## Rh2FeIn (P4/mmm, tetragonal)
r2SCAN meta-GGA results
shear modulus: 73 GPa
Young's modulus: 195 GPa